Simulation summary

crystal & space group & case & method & remark & result \\
\hline
Zr$_{2}$AsSe & R3m, no. 160 & - & DFT-r2SCAN & - & volume 20.4 Å³/atom \\
Hf4IrTl & P4/mmm & - & DFT-r2SCAN & - & width of the hyperbolic range of photon energy 0.00 eV; chroma C* 2; lightness L* 78; redness a* -2; yellowness b* 0.0; least plasma energy over polarisations 2.03 eV \\
kesterite Ag$_{2}$ZnSiS$_{4}$ & - & - & r2SCAN+rVV10 & - & bulk modulus 72 GPa \\
RbSm$_{3}$F$_{10}$ & Fm$\bar{3}$m, no. 225 & - & DFT-HSE06 & 4f levels left out & calculated least direct gap 9.00 eV; calculated band gap with spin-orbit coupling 8.99 eV \\
Ga$_{2}$AlN$_{3}$ & Imm2, no. 44 & - & DFT-r2SCAN & - & lattice thermal conductivity along a at 300 K by the Boltzmann equation in r2SCAN 149.82 W/(m K); lattice thermal conductivity along b at 300 K by the Boltzmann equation in r2SCAN 114.22 W/(m K); lattice thermal conductivity along c at 300 K by the Boltzmann equation in r2SCAN 116.92 W/(m K); free path beyond which half of the heat is carried at 300 K by the Boltzmann equation in r2SCAN 376.0 nm; mean lattice thermal conductivity with one isotope of each element at 300 K by the Boltzmann equation in r2SCAN 137.00 W/(m K); share of the heat-carrying phonons' scattering that is by four-phonon collisions at 300 K by the Boltzmann equation in r2SCAN 2.5 % \\
Ag$_{2}$InBS$_{4}$ & I$\bar{4}$, no. 82 & - & r2SCAN+rVV10 & - & formation energy -0.45 eV/atom \\
Ti$_{5}$Al$_{2}$C$_{3}$ & R$\bar{3}$m, no. 166 & - & DFT-r2SCAN & - & width of the hyperbolic range of photon energy 0.00 eV; chroma C* 2; lightness L* 73.2; redness a* 2; yellowness b* -2; least plasma energy over polarisations 1.57 eV \\
PuHg$_{8}$ & I4/mmm, no. 139 & - & DFT-r2SCAN & - & formation energy -0.15 eV/atom \\
LaIrIn2 & Cmcm & (010) surface & DFT-r2SCAN & - & surface energy 0.91 J/m2 \\
BaIn$_{2}$O$_{4}$ & P6$_{3}$, no. 173 & - & DFT-r2SCAN & - & formation energy -2.03 eV/atom \\
YZr3N4 & R-3m & spin-orbit: if heavy & linear response in r2SCAN & - & electron-phonon coupling λ 0.70 \\
Ge$_{2}$Se$_{3}$ & R$\bar{3}$m, no. 166 & - & r2SCAN+rVV10, from the Fermi surface & - & mean plasma frequency 3.78 eV \\
Au1 Te4 Y5 & I4/m, No. 87 & - & DFT-HSE06 & - & calculated band gap 0.00 eV \\
La1 Li1 Se2 & R-3m, No. 166 & (10-17) surface plane & DFT-r2SCAN & - & surface energy 0.37 J/m2 \\
G-phase Ta$_{6}$Fe$_{16}$Si$_{7}$ & Fm$\bar{3}$m, no. 225 & - & r2SCAN, with independent particles & - & film's extinction coefficient k at 365 nm 2.89; film's refractive index n at 365 nm 2.53 \\
MgPd$_{2}$Sn$_{2}$ & P$\bar{3}$m1, no. 164 & - & DFT-r2SCAN & - & density 8.00 g/cm³; energy above competing phases 10 meV/atom; cohesive energy 3.83 eV/atom; states at Fermi level 0.19 per eV per atom \\
HfZr$_{7}$ & Immm, no. 71 & - & DFT-r2SCAN & - & share of the positive part of the expansion at 300 K that modes with a negative Grüneisen parameter cancel, by r2SCAN 0.00 %; mean linear thermal expansion at 300 K in the full quasi-harmonic approximation by r2SCAN 6.8 10⁻⁶/K; product of Young's modulus and the square of r2SCAN's mean linear expansion at 300 K 5.37 J/(m³ K²) \\
Sr2SiS4 & P21 & (101) surface & r2SCAN+rVV10 & - & surface energy 0.55 J/m2 \\
orthorhombic indium vanadate & - & - & DFT-HSE06 & - & calculated band gap 4.83 eV \\
InGeSe & R$\bar{3}$m, no. 166 & - & DFT-r2SCAN & - & magnetic moment 0.00 μB/atom \\
Mg$_{2}$Al$_{2}$S$_{5}$ & P$\bar{3}$m1, no. 164 & - & DFT-HSE06 & - & calculated band gap 2.97 eV \\
MnSiO3 & P21/c & - & Boltzmann equation in r2SCAN+U & - & share of the lattice thermal conductivity that is tunnelling between modes at 300 K by the Boltzmann equation in r2SCAN+U 17.86 %; mean width of the phonons, as a share of their frequency, at 300 K by the Boltzmann equation in r2SCAN+U 2.40 % \\
Ba$_{2}$Ir$_{3}$O$_{8}$ & C2/m, no. 12 & - & DFT-r2SCAN & - & largest atomic moment 0.30 μB; magnetisation 0.00 T \\
BaCaCl$_{4}$ & I4$_{1}$/a, no. 88 & - & DFT-HSE06 & - & calculated least direct gap 6.86 eV \\